At the LDA (VWN) level, Cd4SeS3 (P-43m) (remark: doubtful: it includes the strain energy of another functional's geometry) shows an energy of mixing ΔE_mix (reference states: CdSe and CdS, both in space group F-43m) of 4.671 meV per atom.
According to optB88-vdW, Cd3Se2S (Cc, No. 9) (remark: doubtful: it includes the strain energy of another functional's geometry) has an energy of mixing ΔE_mix (reference states: CdSe and CdS, both in space group F-43m) of 2.858 meV per atom.